HSEsol run on AuCaCoGe2 (space group I-4m2) finished: calculated band gap = 0.0 eV
HSE run on Sc2Ir4SnGe (space group P4/mmm), 1 + 1 superlattice finished: calculated band gap = 0.0 eV
LAK run on SbSnV2 (space group Pmmm), superlattice, 1/1 stacking finished: calculated band gap = 0.0 eV
GGA-PBEsol run on LaBrClI (space group P-1), 2 + 2 superlattice finished: calculated band gap = 2.7 eV
MS-PBEl run on Ag2LaPb2 (space group I4/mmm) finished: calculated band gap = 0.0 eV
r²SCAN run on BCCr4 (space group P4/nbm), superlattice, 1/1 stacking finished: calculated band gap = 0.0 eV
HSE run on SnTe2Zn (space group P-3m1), superlattice, 3/3 stacking finished: calculated band gap = 0.0 eV
GLLB-SC run on CaPb2Se3 (space group Immm) finished: calculated band gap = 2.1 eV
optB86b-vdW run on 4Hb-S2Ta finished: calculated band gap = 0.0 eV
HSE run on PbPdPtYb (space group P4/mmm), superlattice, 1/1 stacking finished: calculated band gap = 0.0 eV
HSE run on CoGe4PdPt6 (space group Pm) finished: calculated band gap = 0.0 eV
LDA run on LaRhPdSbAs (space group P4/nmm) finished: calculated band gap = 0.0 eV
HSE run on Mo6MgCd (space group Pm-3), 1 + 1 superlattice finished: calculated band gap = 0.0 eV
r²SCAN run on BaSrPb2Br2 (space group R3m), 1 + 1 superlattice finished: calculated band gap = 0.0 eV
HSE run on zincblende NSc finished: calculated band gap = 3.6 eV; vs observed: NSc (Fm-3m): band gap = 0.9 eV
MN12-SX run on ordered Na0.5Li0.5CaCl3 (space group R3), superlattice, 2/2 stacking finished: calculated band gap = 6.5 eV
r²SCAN run on Sr2Ca2NiCo3 (space group Pmm2), 1 + 1 superlattice finished: calculated band gap = 0.0 eV
LDA run on PtRuV2 (space group Pmmm), superlattice, 1/1 stacking finished: calculated band gap = 0.0 eV
LDA run on Pt2Si (space group I4/mmm) finished: calculated band gap = 0.0 eV
r²SCAN run on AlRh4TiZn2 (space group P4/mmm) finished: calculated band gap = 0.0 eV
GW (G₀W₀@r2SCAN) run on RbAgC2 (space group P42/mmc) finished: calculated band gap = 4.5 eV
HSE run on ordered Cd0.5Hg0.5Se0.25Te0.75 (space group P3m1), superlattice, 2/2 stacking finished: calculated band gap = 0.5 eV
HSE run on Zr2CN (space group P4/mmm), 1 + 1 superlattice finished: calculated band gap = 0.0 eV
rev-vdW-DF2 run on PbSe2Zn, isolated sheet, bilayer, one layer rotated by 180°, Se at the hollow site finished: calculated band gap = 0.0 eV
r²SCAN run on AgIn3La (space group I4mm) finished: calculated band gap = 0.0 eV
RS-DDH run on CaCdO6Si2 (space group P4/mmm), superlattice, 2/2 stacking finished: calculated band gap = 4.3 eV
OFR2 run on BaSrCaMg (space group Pmm2), 3 + 3 superlattice finished: calculated band gap = 0.0 eV
HSE run on CrN2Zn (space group P63mc) finished: calculated band gap = 0.7 eV
WC run on Li2RbSeTeTl (space group P4mm), superlattice, 1/1 stacking finished: calculated band gap = 1.3 eV
r²SCAN run on Ir2La2Zn (space group Immm) finished: calculated band gap = 0.0 eV
r2SCAN+rVV10 run on AgAsIn3SbSe2 (space group Pmm2), superlattice, 1/1 stacking finished: calculated band gap = 0.0 eV
rSCAN run on ordered Ba0.5Sr0.5MgO4 (space group C2), superlattice, 1/1 stacking finished: calculated band gap = 2.8 eV